Within PBEsol, the V$_{\mathrm{Te}}^{0}$ defect (next to 3 Ga and 3 In) in GaGeInTe$_{3}$ (P3m1, No. 156) (24-atom host supercell) is found to have a DOS within ~0.4 eV of E$_{F}$ of 0.390 states/eV per atom.
AsC$_{4}$P$_{3}$Ti$_{2}$V$_{6}$ (Cm, No. 8) was studied in PBEsol (remark: doubtful: the average over energy may be far from the value at the Fermi level itself, and can even change the other way), where its DOS within ~0.4 eV of E$_{F}$ equals 0.404 states/eV per atom.
Within PET-OMat-S (machine-learned potential), Fe4Pt4Pd2Mn5Ni (P2/m) (remark: not the ground state) is found to have a formation energy from the elements of -0.14 eV/atom.
Au$_{2}$Pd$_{8}$Te (100) (C2/m, No. 12) (13.7 Å thick film) was studied in BLYP, where its vacuum work function equals 4.72 eV.
BeCdSe$_{2}$ (010) (Pmc2$_{1}$, No. 26) (7.0 Å thick film) was studied in HSE12s, where its electron affinity χ equals 3.17 eV.
The Rb$_{\mathrm{i}}^{0}$ defect in F$_{6}$Rb$_{3}$Rh (P$\bar{1}$, No. 2) (30-atom supercell, referenced to the pure elements) was studied in SevenNet-l3i5+D3(BJ) (machine-learned potential), where its E$_{form}$ equals -1.64 eV.
Within PBEsol, Lu2MnSe4 (I41/amd) is found to have an a of 7.964 Å and a lattice parameter c of 11.25 Å.
Within HSE12, Co substituting for Sn in rock-salt SnSe (Fm-3m) (3.7% Co) is found to have a maximum spin magnetic moment on a single atom of 2.763 μ_B.